UBa$_2$K$_3$S$_6$ in C2/m by r²SCAN+rVV10 => electron effective mass m* 11.00 mₑ
Sr3B2N4 in P212121 by r2SCAN meta-GGA => electron effective mass m* 0.47 mₑ
LiBS$_3$ in Pnma by r2SCAN meta-GGA => electron effective mass m* 0.60 mₑ
C$_{14}$H$_{15}$ClO$_2$S in P$\bar{1}$ by r²SCAN+rVV10 => electron effective mass m* 4.50 mₑ
Na3AuS2 in R-3c by r2SCAN meta-GGA => electron effective mass m* 0.47 mₑ
CrAlNiO$_4$ in P4$_1$22 by r²SCAN+U => electron effective mass m* 1.90 mₑ
Al$_2$FeSe$_4$ in I$\bar{4}$ by r2SCAN meta-GGA => electron effective mass m* 5.10 mₑ
manganese tetrafluoride (MnF$_4$) in Cmce by r²SCAN+U+rVV10 => electron effective mass m* 2.50 mₑ
Pb$_2$PdSe$_2$O$_6$Cl$_2$ in P2$_1$/c by r2SCAN meta-GGA => electron effective mass m* 2.10 mₑ
C$_{12}$H$_8$Br$_2$N$_4$Ni in P$\bar{1}$ by r²SCAN+rVV10 => electron effective mass m* 3.60 mₑ
GaTa2F11 in Ibam by r2SCAN meta-GGA => electron effective mass m* 3.80 mₑ
Sn$_2$FeF$_6$ in P2$_1$/c by r²SCAN+U => electron effective mass m* 1.30 mₑ